Computed values

We ran RPBE at r2SCAN's lattice on N substituting for O complexed with Ga substituting for Ge (NO–GaGe) in tetragonal GeO2 (C1-symmetric defect with net charge +4) and found that its average distance between the defect N atom and 2 neighboring O atoms is 1.279 angstrom.
When N on O's site next to Zn on Sn's site in rutile SnO2 in P42/mnm (charge +3, C1 symmetry) is calculated with RPBE at r2SCAN's lattice, the average distance between the defect N atom and 2 neighboring O atoms is 1.278 angstrom.